Relaxed structures from a DFT study of rock-salt MgO with 2 Be for Mg in 16 formula units; one quasi-random cell, (111) film at -2% biaxial strain

They can include metastable forms, forms that only their symmetry keeps from distorting, and reference structures, such as a clean host or a free molecule. Many lattices were held, and may come from another functional. Learned potentials proposed many of the starting structures, and made any amorphous part.

A crystal, started in the rock salt structure (2 Be, 14 Mg and 16 O atoms), loosely relaxed in PBEsol while clamped as a (111) film:
32
Lattice="4.1928 4.1579 4.2334 4.1361 4.1456 -4.0687 -4.1458 4.0971 -4.1739" pbc="T T T"
Mg -0.085 6.218 -6.186
O 2.05 6.357 -6.13
Be 2.331 7.981 -5.845
O 2.068 8.236 -4.225
O -2.068 4.235 -4.146
O -0.173 6.145 -4.076
Mg 2.053 6.172 -4.058
O 4.1 6.205 -4.056
Mg 4.145 4.185 -4.031
Be -1.811 5.788 -3.736
O -2.045 6.161 -2.175
Mg 0.043 2.035 -2.033
O -0.144 4.101 -2.027
Mg 2.054 4.092 -1.978
O 4.085 4.139 -1.996
Mg 0.008 6.201 -2.002
O 2.044 6.232 -2.025
Mg 4.175 6.165 -2.025
Mg 2.092 8.313 -2.002
O 4.161 8.291 -1.977
Mg 4.094 4.152 0.032
O 0.019 6.216 0.026
Mg 0.078 4.089 0.054
O 2.07 4.247 0.061
O 4.158 6.227 0.063
Mg 6.229 6.222 0.053
Mg 2.09 6.274 0.075
Mg 4.172 8.243 0.094
O 6.208 8.308 0.098
Mg 2.095 4.157 2.078
O 4.163 4.163 2.133
O 6.228 6.226 2.075

A crystal, started in the rock salt structure (BeMg7O8), loosely relaxed in PBEsol while clamped as a (111) film:
{"group": "P-1", "cell": {"a": 7.135, "b": 7.151, "c": 7.155, "alpha": 109.14, "beta": 108.9, "gamma": 108.75}, "sites": [["Be", "2i", 0.4154, 0.296, 0.5467], ["Mg", "2i", 0.0108, 0.3792, 0.1312], ["Mg", "2i", 0.0127, 0.8815, 0.6291], ["Mg", "2i", 0.2461, 0.8606, 0.3652], ["Mg", "2i", 0.2516, 0.1305, 0.1216], ["Mg", "2i", 0.2568, 0.6175, 0.6241], ["Mg", "2i", 0.2596, 0.3861, 0.8848], ["Mg", "2i", 0.4925, 0.869, 0.1231], ["O", "2i", 0.0044, 0.1278, 0.8761], ["O", "2i", 0.0055, 0.6263, 0.3786], ["O", "2i", 0.245, 0.6266, 0.1197], ["O", "2i", 0.253, 0.8776, 0.8724], ["O", "2i", 0.2535, 0.3585, 0.3877], ["O", "2i", 0.26, 0.1311, 0.6172], ["O", "2i", 0.4933, 0.1393, 0.3903], ["O", "2i", 0.4999, 0.3712, 0.121]]}

A crystal, started in the rock salt structure (2 Be, 14 Mg and 16 O atoms), relaxed in PBEsol while clamped as a (111) film:
32
Lattice="4.1991 4.1924 4.1975 4.1382 4.1571 -4.0807 -4.1479 4.0856 -4.162" pbc="T T T"
Mg 0.012 8.25 -8.206
O 2.012 6.315 -6.095
O 0.123 8.191 -6.107
Be 1.776 7.939 -5.842
O 2.031 8.212 -4.213
O -2.061 4.191 -4.076
Mg 2.101 10.301 -4.107
Mg 0.005 4.052 -4.046
O -0.167 6.119 -4.041
Mg 2.078 6.152 -4.028
O 4.112 6.185 -4.027
O 4.172 10.36 -4.026
Be -1.789 5.745 -3.68
O -2.036 6.142 -2.135
O 2.118 10.313 -2.084
Mg 0.038 2.071 -1.986
O 0.056 4.1 -2.008
Mg 0.035 6.137 -1.969
O 2.098 6.221 -1.996
Mg 4.194 6.202 -2.004
O 0.035 8.253 -2.003
Mg 2.103 8.303 -1.98
O 4.175 8.276 -1.97
Mg 2.086 4.067 -1.947
Mg 4.106 10.309 -1.947
Mg 0.075 4.064 0.019
Mg 4.092 4.147 0.124
O 2.104 4.237 0.085
O 4.174 6.224 0.08
Mg 2.108 6.261 0.094
O 6.266 8.314 0.1
Mg 2.105 4.143 2.1
